A surface Ru atom (bonded to 3 H and 9 Ru, and to Co of the adsorbate; level with the adsorbate-free surface's top heavy atom) beside reacted Co(CO)3(NO) (turned into C3HCoNO4 (with H from the slab, on H and Ru)) on (0001) surface of ruthenium with every fcc hollow occupied by one hydrogen atom (at a coverage of 0.99/nm²) was studied in r2SCAN+rVV10 (remark: other products may be lower), where its shortest Ru–H bond equals 1.81 Å, its max. Ru-H bond distance equals 1.84 Å, its Ru-Ru bond length (min) equals 2.64 Å, its longest Ru–Ru bond length equals 2.74 Å and its distance from surface Ru to the bonded Co atom of the adsorbate equals 2.98 Å.